Q: What does HSE give for a defect pair of Ca on the Al site and Li on the Al site (CaAl–LiAl) in wurtzite AlN [P6<sub>3</sub>mc, hexagonal] (charge 0, spin 1/2, about C1 symmetry, nucleus: N with 4 Al at 1.86 to 1.90 Å, 2.84 Å from the atom with the most spin)?
A: The ¹⁴N A-tensor eigenvalue of smallest magnitude is 3.65 MHz, the ¹⁴N principal hyperfine coupling constant (middle by magnitude) is 3.68 MHz, the largest-magnitude principal value of the ¹⁴N hyperfine tensor is 7.86 MHz and the core-polarization contribution to the ¹⁴N isotropic hyperfine coupling constant is -1.20 MHz.

Q: What does HSE give for C on N's site next to a vacancy of B in BN [F-43m] (charge -1, spin 1/2, about Cs symmetry, nucleus: N with 4 B at 1.56 to 1.59 Å, 2.48 Å from the atom with the most spin, mean of 2 alike)?
A: The ¹⁴N A-tensor eigenvalue of smallest magnitude is 3.58 MHz, the ¹⁴N principal hyperfine coupling constant (middle by magnitude) is 3.60 MHz, the largest-magnitude principal value of the ¹⁴N hyperfine tensor is 9.43 MHz and the core-polarization contribution to the ¹⁴N isotropic hyperfine coupling constant is -1.78 MHz.